crystal, space group, functional, density [g/cm³], energy above competing phases [meV/atom], cohesive energy [eV/atom], measured
monoclinic MgTiO₃, P2₁/c, r²SCAN, 4.02, 69, 6.16, MgTiO3 (R-3): density 3.91 g/cm³ (298 K)